DFT results

HSE06//r²SCAN+rVV10 run on H-terminated Si(100)-(2×1), one H per dimer atom, with 3.4 HF per nm² adsorbed, removal of one surface atom as SiF3(g), 1.18 nm^2 surface supercell (remark: not checked against measurements; a rebuilt layer, which a real surface needn't reach; an upper bound) finished: E_removal (easiest site found, any ligands from the surface) = 2.97 eV